At the r²SCAN level, an In atom (with a share of the trapped electrons; neighbours O at 2.07 and 2.19 Å; nearest metal Zn at 2.67 Å; 1.97 Å from the defect) at an O vacancy holding one H (charge -1; as H on metal; the missing O was bonded to 3 In and 1 Zn; nearest metals Zn at 1.6 Å, In at 2.0 Å, In at 2.3 Å, In at 2.5 Å and Ga at 3.6 Å) in non-crystalline InGaZnO4 (remark: a learned potential made the glass; metals trap two of the electrons, and in HSE06 such forms are almost never as stable as charge +1) shows a Δns in the atomic sphere relative to the same atom without the defect of 0.30. According to r²SCAN, an In atom (with a share of the trapped electrons; neighbours O at 2.09, 2.20, 2.21 and 2.30 Å; nearest metal In at 2.90 Å; 2.8 Å from the defect) at an O vacancy holding one H (charge -1; as H on metal; the missing O was bonded to 3 In and 1 Zn; nearest metals Zn at 1.9 Å, In at 2.2 Å, In at 2.2 Å, In at 2.8 Å and Zn at 3.5 Å) in amorphous mixed oxide of indium, gallium and zinc in the atomic proportions 2:1:1 (remark: a learned potential made the glass; it may ionize in a larger cell; metals trap two of the electrons, and in HSE06 such forms are almost never as stable as charge +1) has a Δns in the atomic sphere relative to the same atom without the defect of 0.10. At the r²SCAN level, a Ga atom (with a share of the trapped electrons; neighbours O at 1.86, 1.91 and 1.93 Å; nearest metal Ga at 2.43 Å; 2.97 Å from the defect) at interstitial H (charge -1; as a hydroxyl; nearest metals Ga at 2.4 Å, In at 2.6 Å, Ga at 2.9 Å, Ga at 3.0 Å and Ga at 3.1 Å) in amorphous InGaO_x (In/Ga = 1/1) (remark: a learned potential made the glass; metals trap two of the electrons, and in HSE06 such forms are almost never as stable as charge +1; includes a lasting rearrangement of the glass) shows a Δns in the atomic sphere relative to the same atom without the defect of 0.06. According to r²SCAN, a Zn atom (with a share of the trapped electrons; neighbours O at 1.88 and 1.94 Å; nearest metal In at 2.60 Å; 4.47 Å from the defect) at interstitial H (charge -1; as a hydroxyl; nearest metals Zn at 2.5 Å, In at 2.8 Å, In at 2.8 Å, Ga at 3.0 Å and Ga at 3.1 Å) in amorphous mixed oxide of indium, gallium and zinc in the atomic proportions 4:1:1 (remark: a learned potential made the glass; it may ionize in a larger cell; metals trap two of the electrons, and in HSE06 such forms are almost never as stable as charge +1) has a Δns in the atomic sphere relative to the same atom without the defect of 0.13. At the r²SCAN level, an In atom (with a share of the trapped electrons; neighbours O at 2.06, 2.24 and 2.29 Å; H at 2.13 Å; nearest metal In at 2.75 Å; 1.7 Å from the defect) at an O vacancy holding one H (charge -1; as H on metal; the missing O was bonded to 3 In; nearest metals In at 1.7 Å, In at 2.1 Å, In at 2.3 Å, Ga at 3.0 Å and Zn at 3.1 Å) in amorphous mixed oxide of indium, gallium and zinc in the atomic proportions 4:2:3 (remark: a learned potential made the glass; it may ionize in a larger cell; metals trap two of the electrons, and in HSE06 such forms are almost never as stable as charge +1) shows a Δns in the atomic sphere relative to the same atom without the defect of 0.15. At the r²SCAN level, a Ga atom (with a share of the trapped electrons; neighbours O at 1.85, 1.87 and 1.97 Å; nearest metal Ga at 2.97 Å; 1.62 Å from the defect) at an O vacancy (charge 0; the missing O was bonded to 2 In and 1 Ga; nearest metals Ga at 1.6 Å, In at 2.0 Å, In at 2.2 Å, Ga at 3.0 Å and In at 3.5 Å) in amorphous InGaO_x (In/Ga = 3/1) (remark: a learned potential made the glass) shows a Δns in the atomic sphere relative to the same atom without the defect of 0.08. At the r²SCAN level, a Zn atom (with a share of the trapped electrons; neighbours O at 1.98, 2.02 and 2.09 Å; nearest metal In at 2.64 Å; 2.36 Å from the defect) at interstitial H (charge -1; as a hydroxyl; nearest metals Zn at 2.4 Å, Zn at 2.5 Å, In at 2.5 Å, In at 2.9 Å and In at 3.3 Å) in amorphous mixed oxide of indium, gallium and zinc in the atomic proportions 5:1:3 (remark: a learned potential made the glass; it may ionize in a larger cell; metals trap two of the electrons, and in HSE06 such forms are almost never as stable as charge +1; includes a lasting rearrangement of the glass) shows a Δns in the atomic sphere relative to the same atom without the defect of 0.09. According to r²SCAN, a Zn atom (with a share of the trapped electrons; neighbours O at 1.95, 2.02 and 2.27 Å; nearest metal In at 2.60 Å; 3.53 Å from the defect) at interstitial H (charge -1; as a hydroxyl; nearest metals Zn at 2.4 Å, Zn at 2.5 Å, Zn at 2.6 Å, Ga at 2.6 Å and Zn at 3.0 Å) in amorphous mixed oxide of indium, gallium and zinc in the atomic proportions 1:3:6 (remark: a learned potential made the glass; metals trap two of the electrons, and in HSE06 such forms are almost never as stable as charge +1; includes a lasting rearrangement of the glass) has a Δns in the atomic sphere relative to the same atom without the defect of 0.07.